First-principles data

crystal, space group, theory, formation energy [eV per atom], experiment
Sr2Au3Ga2, #63, r2SCAN meta-GGA, -0.70, -
Ga2O3, #60, r²SCANh, -2.03, "Ga2O3 (β, monoclinic, C2/m): formation enthalpy = -1089.1 kJ/mol"
NaInS2, #166, r2SCAN meta-GGA, -1.11, -
ZrNiCd, #189, r2SCAN meta-GGA, -0.24, -
Co8AuGe8Te7, #1, r2SCAN meta-GGA, -0.04, -
TbCuAs2, #129, r2SCAN meta-GGA, -0.95, -
Sr5W3O14, #41, r2SCAN meta-GGA, -2.88, -
CoHf6N4, #63, r2SCAN meta-GGA, -1.50, -